Relaxed structures from a DFT study of Mn substituting for Si at the Σ5 (210)[001] symmetric tilt grain boundary in fluorite NiSi2

They can include metastable forms and reference structures, such as a clean host or a free molecule. Learned potentials proposed many of the starting structures, and made any amorphous part.

A periodic cell (MnNi84Si167, net moment 3.4 μB), relaxed in r2SCAN with the first 42 atoms held:
252
Lattice="10.7722 0 0 5.3861 12.0437 0 0 0 25.7388" pbc="T T T"
Si 12.147 4.046 0.102
Si 4.014 4.057 0.12
Ni 2.696 5.966 0.09
Si 9.455 10.068 0.102
Si 12.093 10.079 0.12
Ni 10.775 11.988 0.09
Si 9.263 4.115 0.163
Si 6.57 10.136 0.163
Si 6.797 3.93 0.279
Si 14.876 9.952 0.279
Ni 10.621 0.058 0.409
Ni 7.928 6.08 0.409
Si 1.195 1.73 1.262
Si 4.316 1.717 1.298
Si 9.155 1.817 1.287
Si 12.395 7.739 1.298
Si 6.462 7.84 1.287
Si 9.274 7.751 1.262
Ni 6.696 1.787 1.36
Ni 4.003 7.809 1.36
Ni 10.716 3.628 1.915
Ni 8.023 9.65 1.915
Ni 5.268 3.761 1.99
Ni 13.347 9.783 1.99
Si 3.988 5.501 23.761
Si 6.817 5.533 23.784
Si 9.336 5.643 23.813
Si 12.13 5.596 23.805
Si 12.068 11.523 23.761
Si 9.437 11.618 23.805
Si 14.896 11.555 23.784
Si 6.643 11.665 23.813
Ni 5.478 3.757 24.126
Ni 10.667 3.772 24.136
Ni 7.974 9.794 24.136
Ni 13.557 9.779 24.126
Si 9.615 1.795 24.716
Si 6.922 7.817 24.716
Si 6.573 1.77 24.83
Si 3.88 7.792 24.83
Si 2.765 2.062 25.245
Si 10.844 8.084 25.245
Si 12.136 5.445 2.307
Si 3.982 5.64 2.291
Si 9.443 11.467 2.305
Si 12.059 11.662 2.292
Si 6.717 5.475 2.422
Si 9.369 5.472 2.359
Si 6.674 11.493 2.361
Si 14.795 11.497 2.422
Ni 2.696 1.209 3.013
Ni 10.777 7.232 3.011
Ni 8.146 1.218 3.222
Ni 5.454 7.24 3.222
Si 6.71 2.993 3.598
Si 12.108 3.008 3.648
Si 9.415 9.03 3.647
Si 14.788 9.015 3.599
Si 4.004 3.03 3.69
Si 9.446 3.018 3.734
Si 6.752 9.041 3.734
Si 12.082 9.053 3.691
Ni 2.65 4.867 4.146
Ni 10.727 10.889 4.145
Ni 8.096 4.841 4.198
Ni 5.398 10.863 4.199
Si 1.374 0.587 4.832
Si 4.014 0.608 4.833
Si 9.456 6.612 4.83
Si 12.096 6.632 4.829
Si 6.718 0.58 4.875
Si 9.45 0.578 4.907
Si 4.027 6.604 4.875
Si 6.763 6.6 4.904
Ni 5.368 2.383 5.484
Ni 10.825 2.38 5.5
Ni 8.133 8.404 5.499
Ni 13.447 8.406 5.487
Si 4.019 4.217 5.987
Si 6.731 4.187 5.993
Si 9.444 4.201 6.008
Si 12.137 4.223 6
Si 6.746 10.22 6.007
Si 9.445 10.245 6.002
Si 12.093 10.239 5.988
Si 14.808 10.211 5.997
Ni 10.784 5.996 6.631
Ni 8.082 12.012 6.636
Ni 5.377 5.966 6.67
Ni 13.447 11.989 6.676
Si 9.427 1.737 7.248
Si 6.739 7.758 7.247
Si 1.366 1.759 7.27
Si 4.041 1.767 7.285
Si 6.714 1.753 7.282
Si 4.034 7.773 7.277
Si 9.445 7.777 7.269
Si 12.13 7.789 7.293
Ni 2.701 3.598 7.768
Ni 8.093 3.574 7.756
Ni 5.401 9.591 7.755
Ni 10.777 9.621 7.778
Si 9.434 5.368 8.413
Si 12.121 5.378 8.429
Si 6.743 11.382 8.428
Si 9.413 11.394 8.435
Si 4.063 5.343 8.495
Si 6.719 5.323 8.47
Si 14.799 11.345 8.465
Si 12.135 11.372 8.507
Ni 10.767 1.105 9.032
Ni 8.072 7.119 9.031
Ni 5.362 1.119 9.08
Ni 13.477 7.136 9.081
Si 9.433 2.931 9.546
Si 6.753 8.945 9.542
Si 6.742 2.929 9.621
Si 12.098 2.974 9.556
Si 4.071 8.958 9.637
Si 9.409 8.977 9.565
Si 12.117 8.99 9.641
Si 4.002 2.972 9.662
Ni 10.77 4.761 10.199
Ni 8.076 10.769 10.236
Ni 5.405 4.709 10.259
Ni 13.502 10.735 10.269
Si 6.69 0.404 10.921
Si 1.249 0.494 10.905
Si 4.046 0.526 10.892
Si 4.032 6.452 10.941
Si 9.34 6.508 10.898
Si 12.17 6.528 10.899
Si 9.51 0.384 10.95
Si 6.804 6.404 10.951
Ni 8.146 2.21 11.225
Ni 2.548 2.277 11.29
Ni 5.481 8.289 11.269
Ni 10.689 8.275 11.258
Si 9.227 4.198 11.818
Si 6.521 10.271 11.847
Si 9.572 10.252 11.946
Si 12.156 4.269 12.028
Si 5.365 3.933 12.365
Si 13.389 9.983 12.381
Ni 5.353 0.023 12.931
Si 6.685 1.931 12.957
Si 4.068 1.956 12.983
Ni 13.479 6.078 12.957
Si 6.871 7.941 13.033
Si 4.01 8.001 12.976
Si 12.149 7.976 12.996
Si 9.48 1.898 13.057
Ni 8.171 6.009 13.051
Si 9.364 8.098 13.146
Si 1.284 2.122 13.216
Ni 0.12 0.029 13.289
Mn 9.765 4.113 14.087
Si 6.966 4.288 14.109
Si 14.963 10.335 14.133
Si 3.827 4.298 14.162
Si 6.977 10.247 14.152
Ni 9.447 10.239 14.218
Si 11.826 10.311 14.165
Ni 12.273 4.243 14.292
Ni 8.026 2.305 14.807
Ni 5.44 8.436 14.786
Ni 2.862 2.243 14.873
Ni 10.876 8.264 14.858
Si 4.107 0.358 15.15
Si 6.678 0.528 15.204
Si 12.176 6.399 15.17
Si 9.459 6.45 15.19
Si 4.027 6.607 15.18
Si 6.805 6.572 15.191
Si 9.451 0.546 15.253
Si 1.368 0.559 15.305
Ni 5.407 4.83 15.872
Ni 13.449 10.805 15.892
Ni 8.011 10.822 16.081
Ni 10.782 4.814 16.169
Si 1.392 3.02 16.464
Si 6.723 3.003 16.532
Si 9.41 3.022 16.521
Si 4.051 9.029 16.524
Si 9.449 9.038 16.46
Si 4.098 3.004 16.57
Si 6.722 9.017 16.6
Si 12.14 8.992 16.564
Ni 5.404 1.136 17.041
Ni 8.087 7.186 17.026
Ni 13.516 7.175 17.027
Ni 10.755 1.179 17.061
Si 4.073 5.412 17.692
Si 6.719 5.436 17.692
Si 12.136 11.426 17.707
Si 14.783 11.449 17.699
Si 9.421 5.449 17.783
Si 12.151 5.449 17.794
Si 9.422 11.447 17.75
Si 6.705 11.464 17.768
Ni 2.732 3.631 18.365
Ni 8.035 3.641 18.35
Ni 5.344 9.659 18.371
Ni 10.783 9.655 18.36
Si 1.346 1.835 18.86
Si 4.058 1.791 18.87
Si 6.719 1.798 18.865
Si 9.411 1.828 18.853
Si 4.026 7.822 18.873
Si 6.727 7.829 18.856
Si 9.421 7.844 18.853
Si 12.14 7.825 18.862
Ni 2.69 0.048 19.547
Ni 8.072 0.026 19.504
Ni 5.38 6.048 19.502
Ni 10.781 6.09 19.579
Si 6.716 4.26 20.127
Si 9.416 4.289 20.11
Si 12.129 4.27 20.146
Si 6.719 10.306 20.123
Si 9.427 10.286 20.147
Si 14.794 10.285 20.136
Si 4.039 4.249 20.165
Si 12.104 10.275 20.16
Ni 5.389 2.414 20.644
Ni 10.753 2.454 20.62
Ni 13.46 8.444 20.642
Ni 8.054 8.467 20.618
Si 6.737 0.636 21.307
Si 1.348 0.698 21.334
Si 9.408 0.664 21.291
Si 4.042 6.665 21.303
Si 6.712 6.679 21.296
Si 9.429 6.724 21.347
Si 4.01 0.673 21.365
Si 12.092 6.703 21.384
Ni 2.685 4.903 21.948
Ni 8.073 4.921 21.898
Ni 5.379 10.948 21.906
Ni 10.757 10.923 21.95
Si 6.748 3.055 22.428
Si 9.401 3.096 22.405
Si 6.706 9.118 22.407
Si 14.825 9.08 22.427
Si 4.048 3.049 22.508
Si 12.081 3.088 22.505
Si 9.386 9.106 22.506
Si 12.123 9.072 22.51
Ni 2.656 1.311 23.133
Ni 8.074 1.267 23.11
Ni 5.379 7.29 23.109
Ni 10.734 7.334 23.145

A slab (MnNi84Si167, net moment 2 μB), relaxed in r2SCAN with the first 42 atoms held:
252
Lattice="10.7722 0 0 5.3861 12.0437 0 0 0 38.74" pbc="T T F"
Si 4.012 5.509 17.195
Si 6.872 5.541 17.186
Si 9.374 5.605 17.165
Si 12.158 5.59 17.237
Si 12.091 11.531 17.195
Si 6.681 11.626 17.165
Si 9.465 11.612 17.237
Si 14.951 11.562 17.186
Ni 5.518 3.776 17.561
Ni 10.69 3.77 17.592
Ni 7.997 9.792 17.592
Ni 13.597 9.798 17.561
Si 9.658 1.778 18.172
Si 6.965 7.8 18.172
Si 6.601 1.78 18.279
Si 3.908 7.803 18.279
Si 2.777 2.06 18.673
Si 10.856 8.082 18.673
Si 12.164 4.05 19.293
Si 4.039 4.059 19.288
Ni 2.717 5.968 19.281
Si 9.471 10.072 19.293
Si 12.118 10.081 19.288
Ni 10.796 11.989 19.281
Si 9.286 4.133 19.361
Si 6.593 10.155 19.361
Si 6.804 3.947 19.474
Si 14.883 9.969 19.474
Ni 10.624 0.05 19.753
Ni 7.931 6.073 19.753
Si 1.223 1.742 20.458
Si 4.324 1.721 20.476
Ni 6.716 1.801 20.549
Si 9.167 1.834 20.487
Si 12.403 7.743 20.476
Ni 4.023 7.823 20.549
Si 9.302 7.764 20.458
Si 6.474 7.856 20.487
Ni 10.736 3.636 21.116
Ni 8.043 9.658 21.116
Ni 5.267 3.76 21.173
Ni 13.346 9.782 21.173
Si 9.519 1.739 6.509
Si 6.823 7.76 6.507
Si 1.123 2.015 6.762
Si 9.198 8.041 6.764
Ni 8.138 5.954 7.137
Ni 5.446 11.975 7.137
Si 9.697 4.137 7.479
Si 6.624 4.196 7.549
Si 7.006 10.157 7.478
Si 14.703 10.218 7.549
Si 4.101 4.178 7.63
Si 12.179 10.2 7.63
Ni 12.171 4.109 7.697
Ni 9.482 10.133 7.698
Ni 8.037 2.371 8.143
Ni 5.343 8.392 8.142
Ni 2.887 2.255 8.202
Ni 10.966 8.276 8.202
Si 12.219 6.391 8.55
Si 4.14 0.37 8.55
Si 6.697 0.511 8.589
Si 4.004 6.532 8.588
Si 1.442 0.542 8.798
Si 9.409 0.557 8.765
Si 6.715 6.58 8.765
Si 9.522 6.563 8.798
Ni 5.394 4.84 9.513
Ni 10.762 4.782 9.516
Ni 8.069 10.804 9.515
Ni 13.473 10.861 9.513
Si 1.409 3.006 9.841
Si 9.489 9.028 9.841
Si 6.738 3.007 9.9
Si 9.412 2.984 9.895
Si 4.045 9.029 9.899
Si 6.719 9.006 9.894
Si 4.094 2.991 9.952
Si 12.173 9.013 9.952
Ni 5.423 1.168 10.507
Ni 13.503 7.19 10.507
Ni 10.793 1.21 10.558
Ni 8.1 7.232 10.558
Si 4.045 5.434 11.185
Si 6.761 5.442 11.185
Si 9.428 5.427 11.175
Si 12.161 5.429 11.155
Si 6.735 11.448 11.174
Si 9.468 11.451 11.154
Si 12.124 11.456 11.185
Si 14.84 11.464 11.185
Ni 8.085 3.612 11.748
Ni 5.392 9.634 11.747
Ni 2.724 3.621 11.784
Ni 10.803 9.643 11.784
Si 1.363 1.84 12.322
Si 4.072 1.803 12.291
Si 6.748 1.8 12.296
Si 9.443 1.827 12.323
Si 4.055 7.822 12.296
Si 6.75 7.849 12.322
Si 12.151 7.824 12.291
Si 9.442 7.862 12.322
Ni 2.72 0.042 12.957
Ni 8.093 0.036 12.978
Ni 5.4 6.058 12.978
Ni 10.799 6.064 12.957
Si 6.737 4.248 13.524
Si 9.455 4.261 13.517
Si 6.762 10.282 13.517
Si 14.816 10.27 13.523
Si 4.058 4.247 13.581
Si 12.137 4.255 13.565
Si 9.444 10.277 13.565
Si 12.137 10.269 13.581
Ni 5.41 2.418 14.077
Ni 10.777 2.452 14.103
Ni 13.489 8.44 14.076
Ni 8.084 8.473 14.102
Si 1.379 0.691 14.747
Si 9.43 0.666 14.745
Si 6.737 6.688 14.745
Si 9.458 6.713 14.747
Si 6.757 0.646 14.756
Si 4.04 0.672 14.778
Si 4.064 6.668 14.756
Si 12.119 6.694 14.778
Ni 8.098 4.904 15.271
Ni 5.405 10.926 15.271
Ni 2.702 4.897 15.369
Ni 10.781 10.919 15.37
Si 4.08 3.054 15.94
Si 6.773 3.056 15.857
Si 9.422 3.098 15.859
Si 4.08 9.078 15.856
Si 6.729 9.12 15.859
Si 12.159 9.075 15.94
Si 12.105 3.088 15.955
Si 9.412 9.109 15.955
Ni 2.688 1.305 16.555
Ni 8.096 1.273 16.565
Ni 5.403 7.295 16.565
Ni 10.767 7.327 16.555
Si 12.158 5.448 21.51
Si 4 5.647 21.485
Si 9.463 11.471 21.505
Si 12.082 11.671 21.483
Si 9.383 5.471 21.586
Si 6.691 11.493 21.583
Si 6.714 5.464 21.667
Si 14.79 11.487 21.662
Ni 2.717 1.216 22.192
Ni 10.795 7.235 22.198
Ni 8.158 1.231 22.426
Ni 5.462 7.248 22.425
Si 1.358 3.013 22.841
Si 6.722 3.006 22.785
Si 9.436 9.032 22.838
Si 14.799 9.024 22.784
Si 4.017 3.032 22.878
Si 9.465 3.029 22.934
Si 6.768 9.046 22.928
Si 12.097 9.05 22.879
Ni 8.107 4.835 23.448
Ni 2.674 4.865 23.367
Ni 5.412 10.854 23.434
Ni 10.753 10.89 23.357
Si 1.389 0.598 24.01
Si 4.038 0.622 24.001
Si 9.474 6.618 24.023
Si 12.116 6.636 24.01
Si 6.737 0.591 24.077
Si 9.475 0.592 24.108
Si 4.047 6.609 24.082
Si 6.777 6.613 24.11
Ni 5.386 2.394 24.65
Ni 10.855 2.39 24.687
Ni 8.155 8.411 24.682
Ni 13.464 8.409 24.655
Si 4.05 4.215 25.2
Si 6.741 4.179 25.233
Si 9.467 4.19 25.243
Si 12.166 4.219 25.23
Si 6.771 10.22 25.228
Si 9.457 10.248 25.202
Si 12.128 10.238 25.184
Si 14.82 10.203 25.219
Ni 10.812 6.001 25.806
Ni 8.108 12.034 25.785
Ni 5.398 5.98 25.881
Ni 13.476 11.996 25.871
Si 9.452 1.755 26.444
Si 6.762 7.78 26.448
Si 1.394 1.765 26.47
Si 4.077 1.763 26.455
Si 6.736 1.766 26.458
Si 4.044 7.792 26.464
Si 9.465 7.773 26.459
Si 12.156 7.781 26.462
Ni 8.103 3.539 27.002
Ni 2.75 3.581 27.016
Ni 5.414 9.581 26.989
Ni 10.803 9.602 26.968
Si 9.423 5.375 27.59
Si 12.163 5.394 27.624
Si 6.736 11.409 27.581
Si 9.45 11.398 27.578
Si 6.761 5.327 27.673
Si 4.076 5.359 27.691
Si 12.159 11.366 27.675
Si 14.827 11.369 27.676
Ni 5.42 1.12 28.234
Ni 10.785 1.123 28.192
Ni 8.1 7.143 28.197
Ni 13.502 7.181 28.255
Si 1.328 2.942 28.802
Si 9.422 8.954 28.802
Si 12.07 9.001 28.793
Si 4.047 2.907 28.886
Si 6.789 2.924 28.923
Si 9.439 2.901 28.862
Si 6.747 8.912 28.864
Si 4.173 9.021 28.885
Ni 10.762 4.739 29.237
Ni 8.076 10.748 29.225
Ni 5.436 4.683 29.402
Ni 13.495 10.741 29.419
Si 3.956 0.48 29.988
Si 4.188 6.47 30.026
Si 6.823 0.497 30.061
Si 9.496 0.502 30.099
Si 6.816 6.495 30.089
Si 1.215 0.361 30.236
Si 9.334 6.429 30.248
Si 12 6.429 30.162
Ni 2.555 2.227 30.538
Ni 10.696 8.325 30.523
Ni 8.168 2.312 30.633
Ni 5.477 8.287 30.641
Mn 13.414 8.333 30.646
Si 9.575 4.093 31.194
Si 12.02 4.067 31.191
Si 6.883 10.096 31.186
Si 9.34 10.145 31.172
Si 4.12 3.919 31.254
Si 12.014 10.176 31.258
Ni 2.809 5.747 31.627
Ni 10.731 11.995 31.646
Si 6.405 2.018 32.02
Si 4.035 1.708 32.303
Si 4.123 7.46 32.307

A slab (MnNi84Si167, net moment 2.6 μB), relaxed in r2SCAN with the first 42 atoms held:
252
Lattice="10.7722 0 0 5.3861 12.0437 0 0 0 38.74" pbc="T T F"
Si 4.012 5.509 17.195
Si 6.872 5.541 17.186
Si 9.374 5.605 17.165
Si 12.158 5.59 17.237
Si 12.091 11.531 17.195
Si 6.681 11.626 17.165
Si 9.465 11.612 17.237
Si 14.951 11.562 17.186
Ni 5.518 3.776 17.561
Ni 10.69 3.77 17.592
Ni 7.997 9.792 17.592
Ni 13.597 9.798 17.561
Si 9.658 1.778 18.172
Si 6.965 7.8 18.172
Si 6.601 1.78 18.279
Si 3.908 7.803 18.279
Si 2.777 2.06 18.673
Si 10.856 8.082 18.673
Si 12.164 4.05 19.293
Si 4.039 4.059 19.288
Ni 2.717 5.968 19.281
Si 9.471 10.072 19.293
Si 12.118 10.081 19.288
Ni 10.796 11.989 19.281
Si 9.286 4.133 19.361
Si 6.593 10.155 19.361
Si 6.804 3.947 19.474
Si 14.883 9.969 19.474
Ni 10.624 0.05 19.753
Ni 7.931 6.073 19.753
Si 1.223 1.742 20.458
Si 4.324 1.721 20.476
Ni 6.716 1.801 20.549
Si 9.167 1.834 20.487
Si 12.403 7.743 20.476
Ni 4.023 7.823 20.549
Si 9.302 7.764 20.458
Si 6.474 7.856 20.487
Ni 10.736 3.636 21.116
Ni 8.043 9.658 21.116
Ni 5.267 3.76 21.173
Ni 13.346 9.782 21.173
Si 9.351 1.718 6.463
Si 9.588 7.36 6.471
Si 11.721 2.161 6.785
Ni 10.748 0.042 7.088
Ni 8.255 5.665 7.159
Si 9.826 3.99 7.442
Si 6.517 4.106 7.537
Si 12.391 9.95 7.536
Si 14.796 10.204 7.549
Si 6.673 10.265 7.477
Si 4.033 4.203 7.654
Ni 12.233 4.199 7.696
Ni 10.335 10.721 7.965
Ni 10.92 8.25 8.123
Mn 8.083 8.413 8.088
Ni 2.797 2.311 8.218
Ni 7.913 2.284 8.171
Ni 5.372 8.401 8.209
Si 6.59 0.345 8.613
Si 12.212 6.402 8.562
Si 6.67 6.472 8.593
Si 4.011 6.558 8.588
Si 1.427 0.533 8.727
Si 4.068 0.565 8.706
Si 9.339 0.545 8.757
Si 9.537 6.507 8.802
Ni 8.132 10.787 9.373
Ni 10.753 4.737 9.517
Ni 5.355 4.821 9.522
Ni 13.502 10.784 9.487
Si 9.638 9.123 9.839
Si 9.376 2.931 9.873
Si 1.393 2.998 9.894
Si 6.702 3.01 9.925
Si 4.065 8.982 9.932
Si 12.163 8.959 9.928
Si 4.063 2.983 9.97
Si 6.701 9.054 9.962
Ni 10.801 1.163 10.528
Ni 13.482 7.163 10.514
Ni 8.114 7.254 10.513
Ni 5.408 1.193 10.56
Si 6.764 5.46 11.144
Si 6.776 11.418 11.115
Si 9.45 11.449 11.141
Si 4.034 5.424 11.201
Si 9.424 5.442 11.164
Si 12.146 5.402 11.166
Si 14.833 11.444 11.178
Si 12.136 11.455 11.154
Ni 8.096 3.629 11.737
Ni 2.719 3.605 11.807
Ni 5.398 9.635 11.769
Ni 10.807 9.653 11.791
Si 1.35 1.821 12.316
Si 4.068 1.804 12.338
Si 6.751 1.82 12.312
Si 9.448 1.821 12.297
Si 4.05 7.815 12.299
Si 6.772 7.841 12.304
Si 12.151 7.825 12.299
Si 9.44 7.865 12.309
Ni 2.71 0.024 12.938
Ni 8.089 0.042 12.961
Ni 5.415 6.06 12.966
Ni 10.795 6.069 12.953
Si 6.743 4.249 13.518
Si 9.454 4.264 13.517
Si 6.76 10.28 13.526
Si 14.816 10.281 13.528
Si 4.064 4.247 13.584
Si 12.129 4.255 13.571
Si 9.445 10.274 13.573
Si 12.137 10.278 13.58
Ni 5.417 2.427 14.1
Ni 10.769 2.446 14.092
Ni 13.493 8.447 14.075
Ni 8.086 8.466 14.096
Si 1.374 0.684 14.738
Si 9.425 0.662 14.742
Si 6.737 6.683 14.746
Si 9.458 6.71 14.747
Si 6.759 0.646 14.754
Si 4.038 0.67 14.769
Si 4.073 6.672 14.75
Si 12.118 6.699 14.776
Ni 8.099 4.902 15.274
Ni 5.402 10.924 15.279
Ni 2.703 4.904 15.364
Ni 10.782 10.921 15.372
Si 4.079 3.058 15.947
Si 6.778 3.058 15.864
Si 9.421 3.095 15.857
Si 4.08 9.076 15.859
Si 6.73 9.116 15.856
Si 12.16 9.077 15.94
Si 12.104 3.088 15.95
Si 9.414 9.109 15.955
Ni 2.686 1.304 16.547
Ni 8.099 1.27 16.565
Ni 5.403 7.294 16.567
Ni 10.768 7.327 16.554
Si 12.157 5.449 21.508
Si 4.002 5.647 21.488
Si 9.464 11.471 21.507
Si 12.081 11.669 21.487
Si 9.384 5.472 21.585
Si 6.691 11.493 21.585
Si 6.712 5.464 21.666
Si 14.791 11.485 21.666
Ni 2.716 1.216 22.196
Ni 10.795 7.237 22.196
Ni 8.157 1.229 22.424
Ni 5.464 7.251 22.425
Si 1.356 3.011 22.842
Si 6.722 3.005 22.783
Si 9.435 9.033 22.842
Si 14.801 9.027 22.783
Si 4.016 3.033 22.877
Si 9.463 3.027 22.933
Si 6.771 9.048 22.934
Si 12.095 9.054 22.877
Ni 8.104 4.832 23.442
Ni 2.673 4.867 23.364
Ni 5.411 10.854 23.442
Ni 10.752 10.889 23.364
Si 1.389 0.596 24.016
Si 4.038 0.62 24.006
Si 9.468 6.618 24.016
Si 12.117 6.642 24.006
Si 6.737 0.591 24.078
Si 9.473 0.592 24.109
Si 4.044 6.613 24.079
Si 6.78 6.613 24.11
Ni 5.387 2.395 24.644
Ni 13.466 8.416 24.643
Ni 10.85 2.389 24.69
Ni 8.158 8.411 24.691
Si 4.049 4.213 25.195
Si 6.74 4.181 25.232
Si 9.461 4.191 25.241
Si 12.161 4.219 25.221
Si 6.768 10.213 25.241
Si 9.468 10.241 25.221
Si 12.128 10.235 25.195
Si 14.819 10.203 25.232
Ni 10.803 6.004 25.789
Ni 8.11 12.026 25.789
Ni 5.393 5.979 25.869
Ni 13.472 12.001 25.869
Si 4.072 1.769 26.445
Si 12.152 7.791 26.445
Si 1.395 1.757 26.468
Si 6.737 1.776 26.458
Si 9.444 1.756 26.451
Si 4.044 7.798 26.458
Si 6.751 7.778 26.452
Si 9.474 7.779 26.468
Ni 2.746 3.577 27.003
Ni 8.096 3.551 27.009
Ni 5.403 9.573 27.009
Ni 10.826 9.599 27.004
Si 9.424 5.381 27.587
Si 12.163 5.386 27.581
Si 6.731 11.403 27.587
Si 9.47 11.408 27.581
Si 6.749 5.339 27.678
Si 4.069 5.363 27.679
Si 12.148 11.385 27.678
Si 14.828 11.361 27.677
Ni 10.785 1.12 28.191
Ni 5.409 1.159 28.22
Ni 8.092 7.142 28.191
Ni 13.488 7.181 28.22
Si 1.337 2.936 28.802
Si 9.417 8.958 28.803
Si 4.051 2.944 28.889
Si 9.452 2.913 28.852
Si 6.759 8.935 28.853
Si 12.131 8.966 28.889
Si 6.771 2.967 28.96
Si 4.078 8.989 28.96
Ni 10.788 4.752 29.221
Ni 8.095 10.773 29.221
Ni 5.402 4.742 29.411
Ni 13.482 10.764 29.411
Si 3.985 0.49 29.996
Si 6.826 0.529 30.021
Si 12.065 6.512 29.996
Si 4.133 6.551 30.021
Si 9.499 0.491 30.105
Si 6.806 6.512 30.105
Si 1.239 0.382 30.211
Si 9.318 6.404 30.212
Ni 2.581 2.253 30.549
Ni 10.661 8.275 30.549
Ni 8.193 2.323 30.626
Ni 5.501 8.345 30.627
Si 9.596 4.1 31.179
Si 12.043 4.114 31.161
Si 6.904 10.122 31.179
Si 9.351 10.136 31.161
Si 4.048 4.039 31.254
Si 12.127 10.062 31.254
Ni 2.701 5.903 31.626
Ni 10.78 11.925 31.626
Si 6.526 1.875 32.072
Si 3.837 7.892 32.075
Si 4.154 1.773 32.238
Si 12.237 7.797 32.236
